DFT results

compound	space group	case	measured	functional	result
Pb4Zr2Sb2O13	Imm2	-	-	DFT-PBE	mean electron mass 0.37 m_e
tetragonal BaSrHf2O6	P4/mmm, no. 123	+0.5% uniaxial strain parallel to [001]	-	DFT (r2SCAN)	calculated smallest direct gap 4.507 eV
B2 FeRh	Pm-3m, no. 221	-	saturation moment per atom 1.85 μB (CsCl-type, polycrystal, 52.0 at.% Rh; high-temperature ferromagnetic phase, extrapolated to 0 K, magnetization)	DFT-PBE	net moment 2.11 μB/atom
monoclinic SnZrGe2Si2N8	Pm, no. 6	(010)-plane biaxial strain: +3%	-	DFT-PBE	longest distance from Sn to its first shell of neighbours 2.089 Å; strain normal to the (010) plane -1.261 %